Calculated properties

According to r²SCAN+rVV10, the band of the rock of CH3 bonded to Si (mixed with the antisymmetric Si-C stretch of CH3 bonded to Si; the 4th highest in wavenumber of 4 such; one mode per cell) at the reacting site after the step N-H* + SiMe3(NMe2) → N-SiMe2(NMe2)* + CH4 on β-Si3N4(0001) with 6.0 NH2 and 6.0 NH per nm² (1.5 nm² cell) (remark: such values missed their lab check in r2SCAN+rVV10; the product may have lower forms) has a harm. freq. of 675 cm^-1 and a harmonic frequency ω of the deuterated analog (D for H) of 542 cm^-1.

At the r²SCAN+rVV10 level, a C atom (bonded to 3 H and N; one of 8 alike) of intact adsorbed Ta(NMe2)5 on uncovered (0001) face of ruthenium (coverage = 0.99/nm2) (remark: at best metastable, as a reacted form is lower) shows a length of the shortest carbon–hydrogen bond of 1.08 angstrom, a longest C-H bond distance of 1.10 angstrom, a bond length d(C-N) of 1.48 angstrom and a height along the surface normal, measured from the adsorbate-free slab's topmost heavy atom of 3.3 angstrom.

According to LAK + Boltzmann transport with a constant mean free path, hexagonal Zr-Ir-Sn compound ZrIrSn in P-62c (at the r2SCAN equilibrium geometry) (remark: the same calculation in r2SCAN missed its lab check; so anisotropic that a polycrystal's value can lie far from the mean) has a single-band carrier concentration at 295 K from the absolute value of the mean R_H of 0.443 ×10²² cm⁻³ and a Hall mobility per nanometre of carrier mean free path (T = 295 K) of 3.60 cm²/(V s).

At the r²SCAN+rVV10//rev-vdW-DF2 level, zeta-Zn13Co (remark: not checked against measurements) shows a heat of formation of -0.05 eV/atom.

At the DFT (r2SCAN) level, polar orthorhombic (Pca21) ZrO2 with Mg on 3.12% of the cation sites and compensating vacancies on 1.56% of the O sites ((001) film at +3% biaxial strain, one quasi-random Zr31MgO63 cell) (remark: not checked against measurements) shows a computed E_g (counting any defect levels) of 4.10 eV.

At the scalar-relativistic PBE0 level, the In + Lu system (two neutral atoms in free space) (state: lowest found, energy reference: free atoms) (remark: not checked against measurements) shows an E_int at R = 0.9 Å of 409.3 eV, an E_int at R = 1 Å of 256.5 eV, an E_int at R = 1.1 Å of 166.2 eV, an E_int at R = 1.2 Å of 109.8 eV, an E_int at R = 1.3 Å of 73.50 eV and an E_int at R = 1.4 Å of 49.68 eV.

According to hybrid DFT (HSE06), Cr_Ga in gallium phosphide GaP (remark: this method missed its lab check) has a highest stable charge state of 1 e.

At the scalar-relativistic LDA level, the B + Rb system (two neutral atoms in free space) (lowest-energy electronic solution found, head-on encounter, energy as E_CM) (remark: not checked against measurements) shows a classical turning point at 1 eV of 1.827 angstrom, a classical turning point at 3 eV of 1.632 angstrom, a classical turning point at 10 eV of 1.341 angstrom, a classical turning point at 30 eV of 1.083 angstrom, a classical turning point at 100 eV of 0.811 angstrom and a classical turning point at 300 eV of 0.570 angstrom.

According to PBE0-D3(BJ)/SMD//B3LYP-D4, Ga–N bond cleavage in [Ga(OH)3–NH2]⁻ (a cluster model of GaN in alkaline solution) by aqueous HF2⁻ (3 additional explicit waters, etchant concentration 1 mol/L, via initial coordination of the entering group to the metal) (remark: this method missed its lab check; continuum solvation is poor at so high a charge; the metal has fewer neighbors than in many solids, so may react far more easily than its film; the metal may hold too few waters; ωB97M-V's barriers on metals are below measured ones) has a Gibbs free energy barrier at 25 °C (largest rise from the reactants or any preceding minimum) of 17.5 kJ/mol and a log₁₀(k_TST/s⁻¹) per bond (25 °C, [etchant] = 1 M) of 9.7.

At the r²SCAN on r²SCAN+rVV10 geometries level, a surface Hf atom (bonded to 6 O, and to N of the adsorbate; 1.8 Å below the adsorbate-free surface's top heavy atom; one of 2 alike) beside the adsorbed product of the step O-H* + Zr(NMe2)4 → O-Zr(NMe2)3* + HNMe2 on (-111)-oriented monoclinic HfO2 after surface hydroxylation (2.3 × 10¹⁴ terminal and 2.3 × 10¹⁴ bridging OH groups/cm²) (coverage = 0.76/nm2) (remark: the product may have lower forms) shows an initial-state Bader charge of Hf (no core hole) of 2.64 e, a final-state Bader charge of Hf, including the core-hole charge of 2.76 e and a spread of initial-state Hf 4f7/2 binding-energy shifts over like sites (maximum minus minimum) of 0.06 eV.

At the binary-encounter-Bethe (BEB) theory on Hartree-Fock orbitals with an ωB97M-V threshold level, gaseous MoO2I (name: iododioxomolybdenum) (remark: not checked against measurements; Hartree-Fock's electronic state may differ from DFT's) shows a total electron impact ionisation cross-section at 70 eV of 10.9 Å², a total electron impact ionisation cross-section at 100 eV of 10.7 Å², a total electron impact ionisation cross-section at 200 eV of 8.58 Å², a total electron impact ionisation cross-section at 500 eV of 5.13 Å² and a total electron impact ionisation cross-section at 1000 eV of 3.14 Å².

According to PBE0-D3(BJ)/SMD//B3LYP-D4 with 12 explicit outer waters, the aqueous half-reaction [MoO2F(OH)(H2O)2] + e⁻ ⇌ [MoOF(OH)3]⁻ + H2O (remark: the method's mean absolute error on like measurements is 0.19 V) has an E° vs SHE of -0.05 V.